{"formula": "MoSiC2", "sg": "P63mc", "xc": "DFT-r2SCAN", "density [g cm⁻³]": 5.283, "mean nearest-neighbour distance [angstrom]": 1.930, "a [angstrom]": 3.106, "lattice constant c [angstrom]": 11.14, "average distance from the Mo site to its 4 nearest neighbors [angstrom]": 2.048}
{"formula": "Ti4Mo2CN", "sg": "P-3m1, trigonal", "xc": "DFT-r2SCAN", "density [g cm⁻³]": 6.406, "mean nearest-neighbour distance [angstrom]": 2.284, "a [angstrom]": 2.929, "lattice constant c [angstrom]": 14.28, "average distance from the Mo site to its 12 nearest neighbors [angstrom]": 2.914}
{"formula": "cesium tin phosphide (CsSnP)", "sg": "P4/nmm, tetragonal", "xc": "DFT-r2SCAN", "density [g cm⁻³]": 3.751, "mean nearest-neighbour distance [angstrom]": 2.733, "a [angstrom]": 4.980, "lattice constant c [angstrom]": 10.09, "average distance from the Cs site to its 6 nearest neighbors [angstrom]": 3.674}
{"formula": "zinc-blende ZnS", "sg": "F-43m", "case": "+3% biaxial strain in the (001) plane", "measured": "unstrained ZnS (β (cubic), F-43m): density 4.1 g/cm³ (theoretical density)", "xc": "DFT-PBEsol", "density [g cm⁻³]": 4.119, "mean nearest-neighbour distance [angstrom]": 2.339, "d_min(S–first shell) [angstrom]": 2.339, "longest S bond length in the first coordination shell [angstrom]": 2.339, "perpendicular strain ε_⊥ along the (001) normal [%]": -3.745}